Computed values

We ran r2SCAN+rVV10 on an inhibitor layer of (dimethylamino)trimethylsilane (bound by SiMe3(NMe2) + H* → SiC3H9* + C2H7N) on H-passivated Ge(100)-2×1 with each dimer atom bonded to one H (1.28 nm² cell) (remark: this method missed its lab check on layers' densities and losses; the full layer is unfavourable at 200 °C and 100 Pa; this layer may not form) and found that its differential adsorption reaction energy per molecule, 2.3 → 3.1 molecules/nm² (negative = exothermic) is 0.36 eV and its differential adsorption reaction energy per molecule, 3.1 → 3.9 molecules/nm² (negative = exothermic) is 2.55 eV.
When an inhibitor layer of butyl(dimethylamino)dimethylsilane (bound by SiMe2(nBu)(NMe2) + H* → SiC6H15* + C2H7N) on SiOCH model surface of methylated a-SiO<sub>2</sub> (2.8 Si-CH<sub>3</sub>/nm², 1.4 OH/nm²) (1.45 nm² cell) is calculated with ωB97M-V//r2SCAN+rVV10 (remark: r2SCAN+rVV10 missed its lab check on layers' densities and losses; another form might fill its gaps; one patch of a glass that a learned potential made; the slab may have a lower form), the differential adsorption reaction energy per molecule, 0 → 0.7 molecules/nm² (negative = exothermic) is -1.35 eV and the differential adsorption reaction energy per molecule, 0.7 → 1.4 molecules/nm² (negative = exothermic) is 0.04 eV.
We ran BEEF-vdW on rev-vdW-DF2 geometries on an ordered monolayer of the carboxylic acid C13H26O2 (R-COOH → RCOO* + ½ H2, R = dodecyl) on pristine W(110) (remark: not checked against measurements; a small difference, which magnifies errors; at one density or more, a carboxylate has bent over, and binds through its carbon too; at one density or more, a packing with broken molecules is lower, so the layer may not last) and found that its ΔE per added molecule (3.54 → 4.04 molecules/nm², ΔE < 0 favorable) is -4.1 eV.
When an ordered monolayer of the carboxylic acid C9H18O2 (R-COOH → RCOO* + H*, R = octyl, H* on a surface anion) on bare Cu2O(111) is calculated with BEEF-vdW on rev-vdW-DF2 geometries (remark: not checked against measurements; a non-stoichiometric surface may be more stable; a small difference, which magnifies errors; at one density or more, not every molecule is bonded to the surface; at one density or more, protons moved, so the layer isn't quite the equation's product; at one density or more, includes a rearrangement of the surface), the ΔE per added molecule (3.23 → 4.84 molecules/nm², ΔE < 0 favorable) is -0.8 eV.
We ran r2SCAN+rVV10 on rev-vdW-DF2 geometries on an ordered monolayer of the phosphonic acid C12H27O3P (R-PO(OH)2 → RPO3H* + H*, R = dodecyl, H* on a surface anion) on bare rutile TiO2(110) (remark: not checked against measurements; sensitive to the slab's thickness; a small difference, which magnifies errors; at one density or more, protons moved, so the layer isn't quite the equation's product) and found that its ΔE per added molecule (2.61 → 3.49 molecules/nm², ΔE < 0 favorable) is -2.9 eV.
When an inhibitor layer of aniline (bound by aniline + OH* → C6H6N* + H2O) on (0001) facet of hexagonal La<sub>2</sub>O<sub>3</sub> bearing 10.0 hydroxyl (OH) groups per square nanometer (1.20 nm² cell) is calculated with ωB97M-V//r2SCAN+rVV10 (remark: r2SCAN+rVV10 missed its lab check on layers' densities and losses; sensitive to the site; the full layer is unfavourable at 200 °C and 100 Pa; the slab has a lower form), the differential adsorption reaction energy per molecule, 2.5 → 3.3 molecules/nm² (negative = exothermic) is 0.56 eV and the differential adsorption reaction energy per molecule, 3.3 → 4.2 molecules/nm² (negative = exothermic) is 1.03 eV.
We ran HSE06-D3(BJ)//r2SCAN+rVV10 on an inhibitor layer of diethyl sulfide (bound by Et2S → Et2S*) on amorphous HfO2 with 6.7 OH per nm² (1.19 nm² cell) (remark: r2SCAN+rVV10 missed its lab check on layers' densities and losses; one patch of a glass that a learned potential made; this layer may not form) and found that its differential adsorption reaction energy per molecule, 0 → 0.8 molecules/nm² (negative = exothermic) is -1.36 eV, its differential adsorption reaction energy per molecule, 0.8 → 1.7 molecules/nm² (negative = exothermic) is -0.78 eV and its differential adsorption reaction energy per molecule, 1.7 → 2.5 molecules/nm² (negative = exothermic) is -0.86 eV.
We ran optB88-vdW//r2SCAN+rVV10 on an inhibitor layer of butyltrihydroxysilane (bound by Si(nBu)(OH)3 + NH2* → SiC4H11O3* + NH3) on NH<sub>2</sub>/NH-terminated amorphous Si<sub>3</sub>N<sub>4</sub> (4.3 NH<sub>2</sub>/nm², 4.3 NH/nm²) (1.16 nm² cell) (remark: r2SCAN+rVV10 missed its lab check on layers' densities and losses; one patch of a glass that a learned potential made; the slab has a lower form) and found that its differential adsorption reaction energy per molecule, 0 → 0.9 molecules/nm² (negative = exothermic) is -1.74 eV, its differential adsorption reaction energy per molecule, 0.9 → 1.7 molecules/nm² (negative = exothermic) is -1.78 eV, its differential adsorption reaction energy per molecule, 1.7 → 2.6 molecules/nm² (negative = exothermic) is -1.61 eV, its differential adsorption reaction energy per molecule, 2.6 → 3.4 molecules/nm² (negative = exothermic) is -1.49 eV and its differential adsorption reaction energy per molecule, 3.4 → 4.3 molecules/nm² (negative = exothermic) is -1.02 eV.
When an ordered monolayer of the carboxylic acid C11H5F17O2 (R-COOH → RCOO* + ½ H2, R = 1H,1H,2H,2H-perfluorodecyl) on pristine Ru(0001) is calculated with optB88-vdW on rev-vdW-DF2 geometries (remark: not checked against measurements; a small difference, which magnifies errors), the ΔE per added molecule (2.27 → 2.65 molecules/nm², ΔE < 0 favorable) is -3.7 eV and the ΔE per added molecule (2.65 → 3.17 molecules/nm², ΔE < 0 favorable) is -2.6 eV.
When an ordered monolayer of the carboxylic acid C11H5F17O2 (R-COOH → RCOO* + ½ H2, R = 1H,1H,2H,2H-perfluorodecyl) on bare Cu(111) is calculated with BEEF-vdW on rev-vdW-DF2 geometries (remark: not checked against measurements; a small difference, which magnifies errors), the ΔE per added molecule (2.60 → 3.04 molecules/nm², ΔE < 0 favorable) is -2.4 eV and the ΔE per added molecule (3.04 → 3.64 molecules/nm², ΔE < 0 favorable) is -1.3 eV.
We ran BEEF-vdW on rev-vdW-DF2 geometries on an ordered monolayer of the phosphonic acid C4H11O3P (R-PO(OH)2 → RPO3H* + H*, R = butyl, H* on a surface anion) on (-111) face of bare monoclinic ZrO<sub>2</sub> (remark: not checked against measurements; a small difference, which magnifies errors; at one density or more, a proton has passed between the heads, so the equation gives their average form; at one density or more, protons moved, so the layer isn't quite the equation's product) and found that its ΔE per added molecule (2.25 → 4.51 molecules/nm², ΔE < 0 favorable) is -1.3 eV.
We ran r2SCAN+rVV10 on an inhibitor layer of acetic acid (bound by AcOH + OH* → C2H3O2* + H2O) on model ruthenium native oxide, disordered RuO<sub>2</sub> on Ru(0001), OH density 3.8 per nm² (1.57 nm² cell) (remark: this method missed its lab check on layers' densities and losses; one patch of a glass that a learned potential made; sensitive to the site) and found that its differential adsorption reaction energy per molecule, 0 → 0.6 molecules/nm² (negative = exothermic) is -1.12 eV, its differential adsorption reaction energy per molecule, 0.6 → 1.3 molecules/nm² (negative = exothermic) is -0.46 eV and its differential adsorption reaction energy per molecule, 3.2 → 3.8 molecules/nm² (negative = exothermic) is -0.12 eV.
When an ordered monolayer of the carboxylic acid C12H24O3 (R-COOH → RCOO* + H*, R = 11-hydroxyundecyl, H* on a surface anion) on α-Al<sub>2</sub>O<sub>3</sub> (surface orientation (0001), no adsorbates) is calculated with BEEF-vdW on rev-vdW-DF2 geometries (remark: not checked against measurements; a small difference, which magnifies errors), the ΔE per added molecule (2.56 → 3.41 molecules/nm², ΔE < 0 favorable) is -3.1 eV and the ΔE per added molecule (3.41 → 5.11 molecules/nm², ΔE < 0 favorable) is -1.7 eV.
When an ordered monolayer of the phosphonic acid C4H11O3P (R-PO(OH)2 → RPO3H* + H*, R = butyl, H* on a surface anion) on bare wurtzite ZnO(10-10) is calculated with BEEF-vdW on rev-vdW-DF2 geometries (remark: not checked against measurements; a small difference, which magnifies errors; at one density or more, protons moved, so the layer isn't quite the equation's product), the ΔE per added molecule (2.39 → 2.98 molecules/nm², ΔE < 0 favorable) is -3.3 eV.
We ran optB88-vdW//r2SCAN+rVV10 on an inhibitor layer of ethanethiol (bound by EtSH → C2H5S* + ½ H2) on clean TiN(100) (1.78 nm² cell) (remark: r2SCAN+rVV10 missed its lab check on layers' densities and losses) and found that its differential adsorption reaction energy per molecule, 3.9 → 4.5 molecules/nm² (negative = exothermic) is -1.33 eV and its differential adsorption reaction energy per molecule, 4.5 → 5 molecules/nm² (negative = exothermic) is -1.09 eV.
We ran optB88-vdW//r2SCAN+rVV10 on an inhibitor layer of butanal (bound by butanal + H* → C4H9O*) on Si(100)-(2×1), with one H on each dimer atom (1.18 nm² cell) (remark: r2SCAN+rVV10 missed its lab check on layers' densities and losses; this layer may not form) and found that its differential adsorption reaction energy per molecule, 5.1 → 5.9 molecules/nm² (negative = exothermic) is -1.75 eV and its differential adsorption reaction energy per molecule, 5.9 → 6.8 molecules/nm² (negative = exothermic) is -1.44 eV.
When an ordered monolayer of the amine C4H11N (R-NH2 → RNH2*, R = butyl) on pristine Mo(110) is calculated with rev-vdW-DF2 (remark: not checked against measurements; a small difference, which magnifies errors), the ΔE per added molecule (3.58 → 4.09 molecules/nm², ΔE < 0 favorable) is -0.6 eV and the ΔE per added molecule (4.09 → 4.77 molecules/nm², ΔE < 0 favorable) is -1.3 eV.
We ran BEEF-vdW on rev-vdW-DF2 geometries on an ordered monolayer of the phosphonic acid C12H27O3P (R-PO(OH)2 → RPO3H* + ½ H2, R = dodecyl) on pristine Rh(111) (remark: not checked against measurements; a small difference, which magnifies errors) and found that its ΔE per added molecule (3.22 → 4.02 molecules/nm², ΔE < 0 favorable) is -1.1 eV and its ΔE per added molecule (4.02 → 4.60 molecules/nm², ΔE < 0 favorable) is -1.7 eV.